* hydroxylated (101) surface of α-cristobalite SiO$_2$, 4.9 OH nm⁻², all single silanols, reaction O-WF5* + BH3 → O-WHF4* + BH2F (ligand swap with a co-reactant; following O-H* + WF6 → O-WF5* + HF; the grafted W is bonded to one O of the surface), periodic surface cell, 1.63 nm²: r2SCAN+rVV10 ΔE$_{ZPE}$ of the intrinsic activation barrier (adsorbed state → TS) 0.00 eV, ZPE correction to the transition state energy, referenced to the separated reactants 0.15 eV, ZPE correction to the adsorption energy of the unreacted adsorbed state 0.15 eV, change in zero-point energy from the separated reactants to the separated products 0.07 eV
* otherwise Cl-passivated Ge(001)-2×1 surface, reaction SnCl4(g) → SnCl3* + Cl* (dissociative adsorption) at the two atoms of one dimer (bare Ge and bare Ge), periodic surface cell, 2.56 nm²: r2SCAN+rVV10 ΔE$_{ZPE}$ of the intrinsic activation barrier (adsorbed state → TS) 0.00 eV, ZPE correction to the transition state energy, referenced to the separated reactants 0.02 eV, ZPE correction to the adsorption energy of the unreacted adsorbed state 0.02 eV, difference in zero-point energy between the product and the separated reactants (product minus reactants) 0.03 eV
* non-crystalline Si$_3$N$_4$ with surface concentrations [NH$_2$] = 4.3 nm⁻² and [NH] = 4.3 nm⁻², etch step (*N)2SiF2 + HF(g) + NH3(g) → (*N)SiF3 + *NH + NH3(g) (HF breaking the Si-N back bond, with NH3 as the proton's relay; once the site has reacted with 1 HF), Si center, neighbors before reaction F (1.59 Å), F (1.60 Å), N (1.71 Å) and N (1.73 Å), scission of the 1.71 Å bond, 1.16 nm² cell: r2SCAN+rVV10 (remark: one patch of a glass that a learned potential made; one site of one small amorphous model; the surface is metastable, as it has a lower form) vibrational zero-point correction to ΔE‡ with respect to the pre-reaction adsorption complex -0.03 eV, zero-point energy correction to the TS energy with respect to the isolated reactants 0.12 eV, change in zero-point energy on co-adsorption of the two molecules before they react 0.15 eV
* GaAs(110) clean surface, reaction H2O → OH* + H* (dissociative adsorption), periodic surface cell, 1.35 nm²: r2SCAN+rVV10 ΔE$_{ZPE}$ of the intrinsic activation barrier (adsorbed state → TS) -0.19 eV, ZPE correction to the transition state energy, referenced to the separated reactants -0.09 eV, ZPE correction to the adsorption energy of the unreacted adsorbed state 0.10 eV, difference in zero-point energy between the product and the separated reactants (product minus reactants) -0.03 eV
* bare InP(110), etch step *PH2 + *PH → *P + PH3(g) (PH3 forming from PH2 and a neighbouring PH; once the site has reacted with 3 HF), 1.47 nm² cell: r2SCAN+rVV10 (remark: the initial surface may have a lower form; the reference surface relaxed to a lower form; the saddle covers only a later part of the step) ZPE correction to E$_a$ -0.10 eV
* W(110) surface, no adsorbates or surface termination groups, reaction NMe2* → MeN=CH2* + H* (ligand's decomposition on a metal; following HNMe2 → NMe2* + H), periodic surface cell, 1.13 nm²: r2SCAN+rVV10 ΔE$_{ZPE}$ of activation -0.15 eV, ΔZPE of reaction -0.17 eV
* hydroxylated monoclinic HfO2(001), with 7.6 bridging OH per nm², reaction O-H* + TiCl4 → O-TiCl3* + HCl (first ligand exchange), 1.06 nm² cell: r2SCAN+rVV10 ΔZPE‡ relative to the adsorbed pre-reaction complex -0.03 eV, ZPE correction to the TS energy (relative to separated reactants) 0.00 eV, ZPE correction to the pre-reaction adsorption energy 0.03 eV, ZPE(separated products) − ZPE(separated reactants) -0.11 eV
* otherwise H-covered GaN(0001), reaction N2H4(g) + Cl* → N2H3* + HCl(g) (exchange with a surface group; the molecule's H atom bonds to the surface group's Cl atom, and the rest of the molecule stays on the surface) at a surface Ga atom, H on three top atoms in four, a neighbouring Ga bears H, 1.05 nm² cell: r2SCAN+rVV10 (remark: the saddle covers only part of the step) ΔE$_{ZPE}$ of the intrinsic activation barrier (adsorbed state → TS) -0.01 eV, ZPE correction to the transition state energy, referenced to the separated reactants 0.09 eV